{"compound": "ordered Sn0.5Si0.25Ge0.25Se2", "space_group": "P-1, no. 2", "method": "HSE06+D3(BJ)", "formation energy [eV atom⁻¹]": -0.35}
{"compound": "PdNi2Sn4", "space_group": "R-3m", "method": "MACE-MPA-0 (machine-learned potential)", "formation energy [eV atom⁻¹]": -0.29}
{"compound": "Hf2NiS4", "space_group": "Cm", "method": "r2SCAN meta-GGA", "formation energy [eV atom⁻¹]": -1.56}
{"compound": "Hf4Ir4BiSb3", "space_group": "P-43m", "method": "r2SCAN meta-GGA", "formation energy [eV atom⁻¹]": -0.95}
{"compound": "AgGaSi5", "space_group": "P4/mmm", "method": "DFT (PBEsol)", "formation energy [eV atom⁻¹]": 0.37}
{"compound": "ordered LaTa1.5Nb0.5Ir2", "space_group": "C222, no. 21", "method": "SCAN", "remark": "doubtful: it includes the strain energy of another functional's geometry", "formation energy [eV atom⁻¹]": -0.77}
{"compound": "YTiRu2", "space_group": "P4/mmm, no. 123", "method": "r²SCAN+D3(BJ)", "formation energy [eV atom⁻¹]": -0.53}
{"compound": "AgCu2", "space_group": "P63/mmc, no. 194", "method": "vdW-DF3-opt2", "formation energy [eV atom⁻¹]": 0.12}
{"compound": "V4CuZn", "space_group": "P4/mmm", "method": "HSE06 hybrid DFT", "formation energy [eV atom⁻¹]": 0.00}
{"compound": "SrYAl2Ga2", "space_group": "Imm2, no. 44", "method": "HSE06 hybrid DFT", "formation energy [eV atom⁻¹]": -0.45}
{"compound": "Cs2Cd2SnTe4", "space_group": "C2/m", "method": "r2SCAN meta-GGA", "formation energy [eV atom⁻¹]": -0.80}
{"compound": "ordered Cd0.2Hg0.2Zn0.6Se", "space_group": "R3m, no. 160", "method": "DFT (PBEsol)", "formation energy [eV atom⁻¹]": -0.53}
{"compound": "NaBeP", "space_group": "P63/mmc, no. 194", "method": "MACE-MPA-0 (machine-learned potential)", "formation energy [eV atom⁻¹]": -0.48}
{"compound": "PdPtNi2Ge2", "space_group": "P4mm, no. 99", "method": "HSE06 hybrid DFT", "remark": "doubtful: it includes the strain energy of another functional's geometry", "formation energy [eV atom⁻¹]": -0.54}
{"compound": "Y3RhIn2Al3", "space_group": "P-62m", "method": "optPBE-vdW", "formation energy [eV atom⁻¹]": -0.66}
{"compound": "SrIn5", "space_group": "P6/mmm, no. 191", "method": "PET-OMAD-S (machine-learned potential)", "formation energy [eV atom⁻¹]": -0.25}
{"compound": "Be4ZnS5", "space_group": "R3m", "method": "TM", "remark": "doubtful: it includes the strain energy of another functional's geometry", "formation energy [eV atom⁻¹]": -1.01}
{"compound": "SnTiS2Se2", "space_group": "P3m1", "method": "vdW-DF-cx", "remark": "doubtful: it includes the strain energy of another functional's geometry", "formation energy [eV atom⁻¹]": -0.90}
{"compound": "Ru2CuAl3", "space_group": "Cmmm", "method": "r2SCAN meta-GGA", "formation energy [eV atom⁻¹]": -0.67}
{"compound": "Bi3GaP4", "space_group": "Pm, no. 6", "method": "DFT (PBEsol)", "formation energy [eV atom⁻¹]": 0.16}
{"compound": "ordered Cs0.5Rb0.5Te", "space_group": "Pmc21, no. 26", "method": "r2SCAN meta-GGA", "formation energy [eV atom⁻¹]": -1.05}
{"compound": "ordered CsTa0.5Nb0.5O3", "space_group": "Imm2, no. 44", "method": "DFT (PBEsol)", "remark": "doubtful: it relaxed to a cell whose proportions differ from the given one's by over 8%", "formation energy [eV atom⁻¹]": -2.48}
{"compound": "K2NaN9", "space_group": "C2/m", "method": "r2SCAN meta-GGA", "formation energy [eV atom⁻¹]": -0.15}
{"compound": "MoTaS2Se2", "space_group": "P-6m2, no. 187", "method": "PET-OMat-S (machine-learned potential)", "remark": "doubtful: it includes the strain energy of another functional's geometry", "formation energy [eV atom⁻¹]": -0.86}